amorphous Al<sub>2</sub>O<sub>3</sub>/amorphous InGa<sub>3</sub>Zn<sub>2</sub>O<sub>8</sub> heterostructure, W on Ga's site with added H (charge +3; spin moment 1 μB; 2.7 Å into the amorphous InGa3Zn2O8 from the interface; nearest its centre are H at 1.6 Å, W at 1.6 Å and O at 2.0 Å) in a stack; PBEsol on HSE06 geometries (remark: atoms' shifts narrowly missed their lab check; one small model of the interface; includes a wider rearrangement of the stack; a lower structure may be missing); defect-induced initial-state In 3d CLS of a single atom at 3.1 Å from the centre of the defect 0.75 eV; defect-induced initial-state Ga 2p CLS of a single atom at 3.2 Å from the centre of the defect 0.63 eV; defect-induced initial-state O 1s CLS of a single atom at 3.3 Å from the centre of the defect 0.70 eV; defect-induced initial-state O 1s CLS of a single atom at 3.4 Å from the centre of the defect 0.49 eV; defect-induced initial-state O 1s CLS of a single atom at 3.6 Å from the centre of the defect 1.10 eV; mean initial-state Zn 2p core-electron binding energy shift (ΔCEBE) induced by the defect on 2 atoms lying 3.9 Å from its centre 0.42 eV
amorphous HfO2 on amorphous InGa3Zn2O8, O vacancy (charge 0; 4.1 Å into the amorphous InGa3Zn2O8 from the interface; nearest its centre are In at 1.8 Å, In at 1.9 Å and O at 2.4 Å) in a stack; PBEsol on HSE06 geometries (remark: atoms' shifts narrowly missed their lab check; one small model of the interface; includes a wider rearrangement of the stack); defect-induced initial-state In 3d CLS of a single atom at 1.8 Å from the centre of the defect 0.23 eV; defect-induced initial-state In 3d CLS of a single atom at 1.9 Å from the centre of the defect 0.24 eV; defect-induced initial-state O 1s CLS of a single atom at 2.4 Å from the centre of the defect 0.36 eV; defect-induced initial-state Ga 2p CLS of a single atom at 2.5 Å from the centre of the defect 0.30 eV; defect-induced initial-state O 1s binding-energy shift for one atom 2.9 Å from the defect center (3rd highest value among 3 site types at that distance) -0.57 eV; defect-induced ΔE<sub>B</sub>(O 1s) (initial state, one atom 2.9 Å from the defect center, 2nd highest of 3 distinct values there) -0.14 eV
amorphous SiO2 on amorphous InGaZnO4, interstitial H (charge +1; at the interface; nearest its centre are H at 0.0 Å, O at 1.0 Å and O at 1.5 Å) in a stack; PBEsol on HSE06 geometries (remark: atoms' shifts narrowly missed their lab check; one small model of the interface; includes a wider rearrangement of the stack); defect-induced initial-state In 3d CLS of a single atom at 2.8 Å from the centre of the defect 0.61 eV; defect-induced initial-state Ga 2p CLS of a single atom at 2.8 Å from the centre of the defect 0.10 eV; initial-state contribution to the defect-induced O 1s binding-energy shift ΔE<sub>B</sub> of an individual atom 3.2 Å from the defect center (algebraically lower of 2 distinct shifts at that distance) -0.09 eV; change in O 1s binding energy on introducing the defect (initial-state model, single atom, higher in value of 2 kinds of site 3.2 Å from the defect centre) 0.19 eV; initial-state contribution to the defect-induced O 1s binding-energy shift ΔE<sub>B</sub> of an individual atom 3.3 Å from the defect center (algebraically lower of 2 distinct shifts at that distance) 0.17 eV; change in O 1s binding energy on introducing the defect (initial-state model, single atom, higher in value of 2 kinds of site 3.3 Å from the defect centre) 0.23 eV